Calculated properties

Calculations on the recoil ejection of AlF from the surface of F/Al(110) at a coverage of 6.7 atoms/nm² (AlF incl. shared ligands, outward surface-normal recoil of 4.446 eV (one trajectory), 7 Al-Al and 1 F-Al surface bonds, Al 3.85 Å below the top atom, 0.90 nm² cell, 0 K) with r²SCAN molecular dynamics yield an outward z-displacement of AlF at time 13.79 fs of 0.57 Å, an outward z-displacement of AlF at time 26.03 fs of 1.01 Å, an outward z-displacement of AlF at time 47 fs of 1.54 Å, an outward z-displacement of AlF at time 79.69 fs of 2.02 Å, an outward z-displacement of AlF at time 128.72 fs of 2.51 Å and an outward z-displacement of AlF at time 171.22 fs of 3.01 Å.